According to r²SCAN, La2CoZnIn (space group P4/mmm) has a total magnetic moment per atom of 0.00 μB per atom.
At the r²SCAN level, HfLa3N4 (space group Pmn2_1) shows a total magnetic moment per atom of 0.10 μB per atom.
At the r²SCAN level, Ba5Rh (space group Pmma) shows a total magnetic moment per atom of 0.02 μB per atom.
According to r2SCAN+U, CoLi3MnO5 (space group C2/m) has a total magnetic moment per atom of 0.00 μB per atom.
At the r2SCAN+U level, La3Mn4O24Sr5W4 (space group P1) shows a total magnetic moment per atom of 0.42 μB per atom.
According to r²SCAN, B2H8Mn (space group I4_1/acd) has a total magnetic moment per atom of 0.00 μB per atom.
At the r²SCAN level, SrNi2Pt3 (space group P6/mmm) shows a total magnetic moment per atom of 0.00 μB per atom.
At the r²SCAN level, In2Sc5 (space group R-3m) shows a total magnetic moment per atom of 0.08 μB per atom.
At the r2SCAN+U+rVV10 level, Cl8InTi2 (space group C2/m) shows a total magnetic moment per atom of 0.00 μB per atom.
At the r²SCAN level, F6PdZr (space group Fm-3m) shows a total magnetic moment per atom of 0.00 μB per atom.
According to r2SCAN+U, FMo2O3 (space group Cmcm) has a total magnetic moment per atom of 0.83 μB per atom.
According to r²SCAN, Ti2FeRh (space group P4/mmm) has a total magnetic moment per atom of 0.16 μB per atom.
At the r²SCAN level, Ni4P4V3 (space group Pm) shows a total magnetic moment per atom of 0.28 μB per atom.
According to r2SCAN+U+rVV10, Br6K3NaV (space group R-3m) has a total magnetic moment per atom of 0.00 μB per atom.
According to r²SCAN, Co6MoTi (space group Pmm2) has a total magnetic moment per atom of 0.00 μB per atom.
At the r2SCAN+rVV10 level, CaCl6InPu (space group P-31c) shows a total magnetic moment per atom of 0.56 μB per atom.